Calculated properties

β-Cr$_2$N [P$\bar{3}$1m, No. 162], (10$\bar{1}$0) slab, t$_{film}$ = 12.3 Å; HSE06; DOS within ~0.2 eV of E$_F$ 0.463 states/eV per atom
SrMnSi, film with its surfaces parallel to the (100) planes, thickness t ≈ 10 Å (ordered-cell indices), Ca substitution at the outermost Sr sites; HSE06 (remark: doubtful); WF 3.34 eV
MoNi$_5$ [P$\bar{6}$2m, No. 189]; r2SCAN; E$_f$ 0.01 eV/atom
Li$_2$PtH$_6$ [Fm$\bar{3}$m, No. 225], (111) slab, t$_{film}$ = 15.3 Å; optB88-vdW; ionization energy 6.45 eV
Cd$_3$Zn$_5$S$_2$Te$_6$ [Cm, No. 8], neutral S vacancy (next to 1 Cd and 3 Zn), 32 atoms/cell; MS-B86bl; theoretical largest spacing between adjacent energy levels near the Fermi level 0.984 eV; theoretical gap between the highest occupied and lowest unoccupied levels 0.984 eV
HCuOF [P2$_1$/c, No. 14], neutral F vacancy, 32 atoms/cell; HSE06; theoretical largest spacing between adjacent energy levels near the Fermi level 2.068 eV; theoretical gap between the highest occupied and lowest unoccupied levels 2.068 eV; total magnetization of the cell 1 μ_B; largest single-site spin moment (m$_{max}$) 0.796 μ_B
CaBi$_2$S$_4$, two-dimensional (2D) nanosheet; HISS; CBM depth below vacuum 4.77 eV
Pb$_2$Sn$_4$Zn$_2$SeS$_7$ [P1, No. 1]; HSE06 (remark: doubtful: it includes the strain energy of another functional's geometry); formation energy referenced to the Cm phases of PbSn$_2$ZnS$_4$ and PbSn$_2$ZnSe$_4$ 1.262 meV atom⁻¹
Sr$_4$N$_2$BrI [R$\bar{3}$m, No. 166]; LDA; theoretical largest spacing between adjacent energy levels near the Fermi level 1.802 eV; theoretical gap between the highest occupied and lowest unoccupied levels 1.802 eV
In$_2$GaSe$_3$ [C2/m, No. 12], Ga-site Pb, 1/6 substitution; HSE06+D3(BJ); theoretical largest spacing between adjacent energy levels near the Fermi level 0.857 eV; theoretical gap between the highest occupied and lowest unoccupied levels 0.000 eV
Sr$_3$PdP$_4$ [Immm, No. 71]; r2SCAN; average volume per atom 24.6 A^3/atom
Cs2VOF5 [I4mm], (100) surface, 12.4 Å film; N12-SX; theoretical energy gap 4.57 eV
HfTa$_5$C$_6$ [P$\bar{3}$m1, No. 164], Hf-site Sc, 1/4 substitution; r2SCAN; unit cell dimension a 3.174 Å; c-axis lattice parameter 15.54 Å; average distance from the impurity site to the 6 nearest atoms 2.301 Å; ΔV$_{atom}$/V$_{atom}$ -0.065 %
Sc$_2$Ru$_3$Al [Cmmm, No. 65]; r2SCAN; average volume per atom 15.3 A^3/atom
TaPt$_4$Zn$_3$ [P4/mmm, No. 123]; r2SCAN+SOC; DOS within ~0.4 eV of E$_F$ 0.324 states/eV per atom
Ta$_3$AlB$_8$ [P6/mmm, No. 191]; LDA (remark: doubtful: the average over energy may be far from the value at the Fermi level itself, and can even change the other way); DOS within ~0.4 eV of E$_F$ 0.238 states/eV per atom